Computed values

Formula	Symmetry	System	Theory	Remark	Result
clean TiN (100) facet	-	pyrrole adsorbed, 1.16 nm² supercell, gas pressure 10 Pa	transition-state theory on optB88-vdW//r2SCAN+rVV10	not checked against measurements	log10 of the equilibrium fractional coverage by the intact molecule, ignoring reactions (250 °C) -5.2
α-cristobalite SiO₂(101) with a single-silanol density of 4.9 nm⁻²	-	band of the bend of OH bonded to Si (mixed with the motion of the slab's own bonds; Si-O stretch of OH bonded to Si; the higher in wavenumber of 2 such; 3 modes per cell) at the reacting site before the step O-H* + HfBr4 → O-HfBr3* + HBr, 1.6 nm² supercell	r2SCAN+rVV10	not checked against measurements	infrared intensity (per cell, field normal to the surface) 6.6 km/mol
Ruddlesden–Popper (RP) compound Sr₅Ti₄O₁₃	-	(001) film at +0.5% biaxial strain, space group Ccc2, the ideal Ruddlesden-Popper cell's axes a ≤ b, single domain at 0 K and fixed strain	r2SCAN+rVV10 with PBEsol's Born charges and ε∞	this method missed its lab check; functionals disagree on whether it's polar; the cell is polar, so this may be a frozen ferroelectric's response; its symmetry isn't settled	lowest principal static permittivity 45.0; middle principal static permittivity 482; highest principal static permittivity 880
aqueous cleavage of the Si-O bond of Si(CH2NH2)(OH)2-OSiH3 (a cluster model of a low-k film or a silane's monolayer) by acid hydrolysis with H3O⁺	-	associative attack at 1 molar etchant, with 3 more water molecules included explicitly	LC-ωPBE-D3(BJ)/SMD//B3LYP-D4	this method missed its lab check	Gibbs energy of the reactant complex relative to the separated reactants (25 °C) -57.1 kJ/mol; Gibbs energy of the intermediate relative to the separated reactants (adduct, 25 °C) 8.6 kJ/mol; Gibbs energy of the product complex relative to the separated reactants (25 °C) -43.5 kJ/mol
gaseous ZrCl2(NEt2)	-	name: dichloro(diethylamido)zirconium	binary-encounter-Bethe (BEB) theory on Hartree-Fock orbitals with an ωB97M-V threshold	not checked against measurements; Hartree-Fock's electronic state may differ from DFT's	peak total electron-impact ionization cross section 22.8 Å²; electron energy at the peak of the ionization cross section 74 eV
two-step (AB) thermal ALD of Ir on single-crystal Ir(111), A = IrH(PF₃)₄, B = NH₃	-	doses: 10 Pa for 2 s then 100 Pa for 10 s, with 5 s purges	a mean-field microkinetic model on rev-vdW-DF2 (worse than guessing on published processes)	this model missed its lab check; no growth of Ir; that may be false, as this functional puts deposition too far uphill; not yet steady	net Ir growth per cycle (200 °C) 0.13 atoms/nm²; net Ir growth per cycle (300 °C) 0.011 atoms/nm²
an adlayer of atomic O on Al-terminated Al3Ta(110)	-	1.4 nm² cell	rev-vdW-DF2	not checked against measurements; the surface itself rearranges; may be far too high, as forms that rebuild the surface were set aside	mean formation energy per adsorbate (21.5 per nm², against O2(g)) -4.20 eV
In–N bond scission in InCl₂(H₂O)-NH₂, a molecular model of InN, via acidic hydrolysis with H₃O⁺ in water	-	microsolvated by 3 additional H2O, c(etchant) = 1 mol/L, bond hydrolysis	ωB97M-V/C-PCM//B3LYP-D4	this method missed its lab check; the metal has fewer neighbors than in many solids, so may react far more easily than its film; the metal may hold too few waters; ωB97M-V's barriers on metals are below measured ones	Gibbs energy barrier at 25 °C (largest rise from the reactants or any minimum reached first) 71.2 kJ/mol; log10 of the Eyring rate per bond in s⁻¹ (25 °C, 1 mol/L of etchant) 0.3
O-vacancy defect near the interface of an amorphous HfO₂ film on amorphous InGa₃Zn₂O₈	-	1.0 Å into the amorphous HfO2 from interface 1, total charge +1, reaction: H in the O vacancy → the vacancy + H on a nearby anion	HISS	one path at one site in one model; not checked against measurements	forward barrier 2.69 eV
non-crystalline Si₃N₄ with 4.3 surface NH₂ and 4.3 surface NH per square nanometer	-	reaction B2H6 → B2H6* (in which its B-H bond parts), 1.16 nm² supercell, gas pressure 10 Pa	transition-state theory on HSE06-D3(BJ)//r2SCAN+rVV10	r2SCAN+rVV10 missed its lab check on sticking probabilities; its edge-sharing tetrahedra may be unusually reactive; one patch of a glass that a learned potential made; the slab has a lower form	Arrhenius activation energy of the reaction from the adsorbed state (250 °C) 0.12 eV; log10 of the rate constant of the reaction from the adsorbed state in s⁻¹ (250 °C) 10.5; log10 of the forward rate per site in s⁻¹, ignoring the reverse reaction (250 °C) 3.6
O vacancy with added N near the interface of monoclinic HfO2(001) on amorphous SiO2	-	interface 1, 0.2 Å deep in the monoclinic HfO₂	HISS	one site in one model; includes a wider rearrangement of the stack; not checked against measurements	binding energy (positive if bound) relative to a free N atom (charge +1 before and after) 5.61 eV
H-terminated Ge(001)-(2×1) under −3.0% biaxial strain	-	reaction H* + H* → H2(g) (recombinative desorption) at neighbouring atoms of two dimers in one row (Ge-H and Ge-H), surface cell area 2.41 nm²	r2SCAN+rVV10	this method missed its lab check on barriers	activation barrier 1.66 eV; reverse barrier (from the adsorbed products) 0.01 eV; overall barrier (largest rise from any state to a later one, desorption included) 1.66 eV
amorphous Al2O3 with 7.2 OH per nm²	-	reaction O-H* + HfCl4 → O-HfCl3* + HCl at a full inhibitor layer of aniline (bound by aniline + OH* → C6H6N* + H2O; 4.5 per nm²), less one molecule per cell,, 1.11 nm² cell	optB88-vdW//r2SCAN+rVV10	not checked against measurements; a higher saddle may lie on the way; from a constrained structure, not a true saddle; one patch of a glass that a learned potential made; the slab has a lower form	transition-state energy (relative to the separated reactants) -0.37 eV; activation barrier (from the adsorbed state) 0.99 eV; shift of the transition-state energy by the inhibitor (inhibited less uninhibited surface, each at its best site) 1.15 eV
layer of B adatoms on the (110) surface of Mo	-	1.12 nm² surface supercell	rev-vdW-DF2	-	work function (22.3 per nm²) 5.88 eV; mean Bader charge per adsorbate (22.3 per nm²) -0.28 e; work function (23.2 per nm²) 5.95 eV; mean Bader charge per adsorbate (23.2 per nm²) -0.27 e
InGaZnO₄ with an amorphous structure	-	O atom (bonded to 3 In; to 3 In and 1 Ga without the defect; 1.60 Å from the defect) at an O vacancy (charge +2; the missing O was bonded to 2 In and 1 Zn; nearest metals In at 1.9 Å, In at 2.3 Å, Zn at 2.4 Å, Ga at 3.4 Å and Ga at 3.5 Å)	r2SCAN meta-GGA	such values missed their lab check; a learned potential made the glass; includes a lasting rearrangement of the glass	quadrupole coupling C_Q of ¹⁷O 5.80 MHz; field-gradient asymmetry η 0.17
the reaction SiI2N(CH3)2* → SiIN(CH3)2* + I* on Si-terminated TaSi2(10-12)	-	-	RPBE//rev-vdW-DF2	-	activation barrier from the adsorbed reactant 0.43 eV
scission of surface-bound COH into surface-bound OH and a carbon adatom on the Al termination of Al₃Ti(110)	-	-	harmonic transition-state theory on r2SCAN+rVV10//rev-vdW-DF2	the same calculation in rev-vdW-DF2 missed its lab check on barriers; a lower minimum than the products' lies just after the saddle	log10 of the backward rate constant in s⁻¹ (300 °C, per site at unit coverages) -3.0
gaseous SnF4(NHMe2)	-	name: (dimethylamine)tetrafluorotin	binary-encounter-Bethe (BEB) theory on Hartree-Fock orbitals with an ωB97M-V threshold	not checked against measurements	total electron-impact ionization cross section at 100 eV 13.2 Å²; total electron-impact ionization cross section at 200 eV 11.7 Å²; total electron-impact ionization cross section at 500 eV 7.43 Å²; total electron-impact ionization cross section at 1000 eV 4.66 Å²
CF on clean CoSi₂(111) with a Si-Co-Si trilayer termination	-	intact molecule, surface coverage 0.91 nm^-2	r2SCAN+rVV10	not checked against measurements; at best metastable, as a reacted form is lower in r2SCAN+rVV10; a bond of the surface opens	adsorption energy (negative if bound) -4.36 eV
a 5-atom Al cluster on bare β-Mo2N(001)	-	lowest form found, unreacted with the surface	RPBE	the same calculation in r2SCAN+rVV10 missed its lab check	binding energy per atom against isolated adatoms (positive if bound) 0.22 eV; energy to detach one atom as an isolated adatom 0.28 eV; energy per atom relative to the bulk metal -0.29 eV; binding energy per atom against free atoms (positive if bound) 3.44 eV; energy to split into adsorbed clusters of 3 and 2 atoms 0.46 eV
a-GaZnO (Ga:Zn = 5:1)	-	Ga atom (with a share of the trapped electrons; neighbours O at 1.86, 1.90 and 1.97 Å; nearest metal Zn at 2.46 Å; 3.35 Å from the defect) at interstitial H (charge -1; as a hydroxyl; nearest metals Ga at 2.3 Å, Zn at 2.8 Å, Ga at 3.0 Å, Ga at 3.1 Å and Ga at 3.1 Å)	LAK on r2SCAN geometries	such values missed their lab check; a learned potential made the glass; metals trap two of the electrons, and in HSE06 such forms are almost never as stable as charge +1	quadrupole coupling C_Q of ⁷¹Ga -28.6 MHz; field-gradient asymmetry η 0.73
homogeneous gas reaction in which WCl₅ and SiH₂Cl₂ swap ligands to yield WHCl₄ and SiHCl₃	-	-	transition-state theory with Eckart tunneling on PBE0-D3(BJ)//ωB97X-D3(BJ)	not checked against measurements; strong spin-orbit coupling is left out	log10 of the rate constant in cm³ molecule⁻¹ s⁻¹ (100 °C, high-pressure limit) -21.9; log10 of the rate constant in cm³ molecule⁻¹ s⁻¹ (200 °C, high-pressure limit) -20.5; log10 of the rate constant in cm³ molecule⁻¹ s⁻¹ (300 °C, high-pressure limit) -19.5; log10 of the rate constant in cm³ molecule⁻¹ s⁻¹ (400 °C, high-pressure limit) -18.8
reaction Hf(N(CH3)2)(NH3)* → Hf(HN(CH3)2)(NH2)* on Hf/N-terminated HfN(100)	-	-	r2SCAN+rVV10//rev-vdW-DF2	the same calculation in rev-vdW-DF2 missed its lab check; the program warned about an electronic state; further bonds break past the saddle	activation barrier from the adsorbed reactant 0.96 eV
clean GaN (101̄0)	-	reaction N2H4(g) → NH2* + NH2* (dissociative adsorption; NH2 goes to the Ga atom and NH2 to the N atom) at two top atoms that surface each other across a trough (bare Ga and bare N), surface cell area 1.32 nm²	r2SCAN+rVV10	-	Bader charge of the reacting Ga atom at the transition state 1.73 e
sinoite (disilicon dinitride oxide)	-	Fe replacing Si (FeSi), ground-state configuration in each charge state	DD-r2SCAN	not checked against measurements	transition level above valence band (0/-1) 1.78 eV; pressure coefficient of the transition level's height above the valence band (0/-1) 18 meV/GPa; pressure coefficient of the transition level's depth below the conduction band (0/-1) 45 meV/GPa
2H-tungsten diselenide	-	Sb replacing Se (SbSe)	r2SCAN+rVV10	-	Bader charge of the Sb atom (defect charge -1) -0.06 e
gaseous Mo2(C8H18N2)3 (C8H18N2 has SMILES CC(C)[N-]CC[N-]C(C)C)	-	from the crystal with space group C2/c, 2 formula units per primitive cell	rev-vdW-DF2	-	dipole moment 0.02 D; mean Mo-N bond length 1.979 Å; mean bridged Mo-Mo distance 2.200 Å
dissociation of adsorbed cyclo[CH₂CH₂CH₂CH₂CHCH] into cyclo[CH₂CH₂CH₂CHCHCH]* and H* on Ru(101̄5)	-	-	optB88-vdW//rev-vdW-DF2	the same calculation in rev-vdW-DF2 missed its lab check	activation barrier from the adsorbed reactant 0.08 eV; energy of the transition state relative to the gas-phase reactant -1.79 eV
neutral Ni atom interacting with a neutral Br atom in vacuum	-	most stable electronic state found within the spin-unrestricted approach	scalar-relativistic r2SCAN	-	net number of unpaired spins (0.6 Å apart) 1; net number of unpaired spins (0.7 Å apart) 1; net number of unpaired spins (0.8 Å apart) 1; net number of unpaired spins (0.9 Å apart) 1; net number of unpaired spins (1 Å apart) 1; net number of unpaired spins (1.1 Å apart) 1
cubic scandium oxide	Ia3̄, no. 206	Zr replacing Sc (ZrSc), ground-state configuration in each charge state	r2SCAN meta-GGA	not checked against measurements	relaxation volume (charge +1, Fermi level at the valence band top) 2.0 Å³; relaxation volume (charge +1, Fermi level at the conduction band bottom) 3.3 Å³; slope of the formation energy with tensile biaxial strain in the (001) plane (charge +1, Fermi level at the valence band top, minimum over orientations) -29 meV/%; slope of the formation energy with tensile biaxial strain in the (001) plane (charge +1, Fermi level at the valence band top, maximum over orientations) -22 meV/%; slope of the formation energy with tensile strain under uniaxial stress along [110] (charge +1, Fermi level at the valence band top, minimum over orientations) -11 meV/%; slope of the formation energy with tensile strain under uniaxial stress along [110] (charge +1, Fermi level at the valence band top, maximum over orientations) -8 meV/%
gas-phase reaction Co(MeCp)(CO)2 → Co(MeCp)(CO) + CO	-	-	PBE0-D3(BJ)	-	Co-C distance to the leaving ligand in the reactant 1.724 Å; total Wiberg-Mayer bond order to the leaving ligand 0.96; relaxed force constant of the bond that breaks 354 N/m; Bader charge on the leaving ligand in the reactant -0.19 e; electronic dissociation energy to unrelaxed fragments 169 kJ/mol
(101̄0) surface of AlN with one NH₂ group on each outermost aluminum atom and one hydrogen atom on each outermost nitrogen atom	-	reaction NH2* + aniline → NHPh* + NH3 (surface group's replacement), 0.93 nm² surface cell	r2SCAN+rVV10	not checked against measurements; a lower path may exist; includes a rearrangement after desorption	overall barrier (largest rise from any state to a later one, desorption included) 1.54 eV